| formula | space group | theory | result |
|---|---|---|---|
| PtMn₃ | P6₃/mmc, no. 194 | r²SCAN | ε″ (interband, 0.5 eV) 40; ε″ (interband, 0.75 eV) 37; ε″ (interband, 1 eV) 28; ε″ (interband, 1.25 eV) 26; ε″ (interband, 1.5 eV) 25; ε″ (interband, 2 eV) 23 |
| TiVMoRh | F-43m | r²SCAN | ε″ (interband, 3 eV) 25; ε″ (interband, 5 eV) 12 |
| Al₈Fe₄Lu | I4/mmm, no. 139 | r²SCAN | ε″ (interband, 3 eV) 15; ε″ (interband, 5 eV) 12 |
| Pt₅Pd₅Hf₂ | C2/m, no. 12 | r²SCAN | ε″ (interband, 3 eV) 19; ε″ (interband, 5 eV) 8.8 |
| MgZn2-type Re₂Tm | - | r²SCAN | ε″ (interband, 3 eV) 17; ε″ (interband, 5 eV) 10 |
| Mg6Pt2In | Immm | r²SCAN | ε″ (interband, 3 eV) 6.9; ε″ (interband, 5 eV) 3.3 |
| Cu6AgGa6 | Immm | r²SCAN | ε″ (interband, 0.5 eV) 119; ε″ (interband, 0.75 eV) 92; ε″ (interband, 1 eV) 72; ε″ (interband, 1.25 eV) 61; ε″ (interband, 1.5 eV) 41; ε″ (interband, 2 eV) 27 |
| CdNi₄Pu | F-43m, no. 216 | r²SCAN | ε″ (interband, 3 eV) 12; ε″ (interband, 5 eV) 8.4 |
| RhBiTe | Pmn2₁, no. 31 | r²SCAN | ε″ (interband, 0.5 eV) 3.4; ε″ (interband, 0.75 eV) 9.0; ε″ (interband, 1 eV) 14; ε″ (interband, 1.25 eV) 23; ε″ (interband, 1.5 eV) 27; ε″ (interband, 2 eV) 28 |
| Ti₈C₃P₂N₃ | P-3m1, no. 164 | r²SCAN | ε″ (interband, 0.5 eV) 96; ε″ (interband, 0.75 eV) 53; ε″ (interband, 1 eV) 40; ε″ (interband, 1.25 eV) 34; ε″ (interband, 1.5 eV) 36; ε″ (interband, 2 eV) 14 |
| GaCa₂GeAs | P2₁/m, no. 11 | r2SCAN+rVV10 | ε″ (interband, 3 eV) 12; ε″ (interband, 5 eV) 7.5 |
| Zn₂Y₂Se | R-3m, no. 166 | r²SCAN | ε″ (interband, 3 eV) 7.3; ε″ (interband, 5 eV) 6.0 |